First-principles data

PBEsol+SOC predicts that the Sc-Co-Ga compound Sc2Co9Ga (P4/mmm) has a total magnetic moment per atom of 0.92 μ_B/atom.
PBEsol gives scandium uranium copper silicide (ScU3Cu8Si8) (I4mm) (+3% (001) biaxial strain) a total magnetic moment per atom of 0.31 μ_B/atom.
r²SCAN predicts that Al3GaN3As (P3m1) has a DOS near EF (about ±0.2 eV) of 0.071 states/eV per atom.
HSE06 predicts that the Au-Ag-Zn compound Au2AgZn (P4/mmm) (remark: doubtful: it includes the strain energy of another functional's geometry) has an enthalpy of formation of -0.16 eV atom⁻¹.
LDA predicts that the La-Co-Sn compound LaCoSn6 (P4/mmm) has a DOS near EF (about ±0.2 eV) of 0.891 states/eV per atom.
WC gives cesium gold rhodium chloride (Cs2AuRhCl6) (Fm-3m) a reflectivity at 589 nm of 46.74 %, an index of refraction at 589 nm of 1.289, an extinction coefficient at 589 nm of 2.108, an index of refraction at 193 nm of 1.987 and an extinction coefficient at 193 nm of 0.391.
HSE06 gives FeRh2Al3 (P4/mmm) (remark: without LO-TO splitting) a highest Γ-point phonon frequency of 422 cm-1.
PBEsol predicts that the Ca-Fe-Sn compound CaFeSn (P4/nmm) has a crystallographic density Dx of 5.360 g/cm^3, a mean NN distance of 2.796 Å, a unit-cell edge length a of 4.225 Å, a c lattice constant of 7.451 Å and an avg. NN distance at the Fe site (4 neighbors) of 2.640 Å.